Crystal	Space group	System	Theory	Remark	Result
additional tungsten atom in the amorphous Ta3N5 matrix	-	mean of per-cell minimum-energy sites	r²SCAN	not checked against measurements; a learned potential made the glass; charge or spin leaves the guest in some cells; an electronic state is unsure; a charge between them is left out, as it didn't stay on the guest	(+6/+4) level relative to the valence band maximum 1.25 eV
β-N4Si3	-	substitutional Ge impurity at the Si site complexed with a substitutional C impurity at the N site, lowest formation energy configuration for each q	HSE06	its two charges lie on unlike sites or axes; not checked against measurements	acceptor ionization energy (0/-1) 2.04 eV; dε(0/-1)/dP, referenced to the VBM -2 meV/GPa; pressure coefficient of E_C − ε(0/-1) 16 meV/GPa
alpha-quartz SiO2	P3221	C on O's site next to P on Si's site, net spin 2 μB at charge +1 and 1 μB at charge 0	r²SCAN	this method missed its lab check	(+1/0) level relative to the valence band maximum 2.37 eV; donor ionization energy (+1/0) 4.24 eV
ordered GeSe0.25S0.75	P-1, #2	substitutional Rh impurity at the Ge site, at the 2i position of the ordered alloy, a site surrounded by 2 S and 1 Se atoms at 2.48 Å on average	G0W0@r2SCAN + r2SCAN+rVV10 relaxation energies	less sure for a partly filled d or f shell; a lower state may be missing; a charge may not be stable; not converged with the cell's size; not checked against measurements	(-1/-2) level relative to the valence band maximum 1.20 eV
cubic O3Sc2	-	Ar interstitial	HSE06	the carriers may be the host's own; a lower state may be missing; a charge may not be stable; the host's gap may be too narrow; this method missed its lab check	(-1/-2) level relative to the valence band maximum 5.54 eV; (-1/-2) level's depth below the conduction band minimum 0.17 eV
rutile O2Ti	-	substitutional Ir impurity at the Ti site, total spin moment of 3 μB in the +2 charge state and 2 μB in the +1 charge state	DD-r2SCAN	depends on the cell's size	(+2/+1) level relative to the valence band maximum 1.10 eV; (+2/+1) level's depth below the conduction band minimum 2.38 eV
4H-CSi	-	Si-on-C antisite complexed with a substitutional B impurity at the C site, lowest formation energy configuration for each q	HSE06	not checked against measurements	(+1/0) level relative to the valence band maximum 1.07 eV; dε(+1/0)/dP, referenced to the VBM 14 meV/GPa; pressure coefficient of E_C − ε(+1/0) -12 meV/GPa
rutile F2Mg	-	substitutional Br impurity at the F site	G0W0@r2SCAN + r2SCAN relaxation energies	an unsure finite-size correction; the carriers may be the host's own; a charge may not be stable; the host's gap may be too narrow; not converged with the cell's size; not checked against measurements	(+4/+3) level relative to the valence band maximum 2.05 eV; (+3/+2) level relative to the valence band maximum 1.83 eV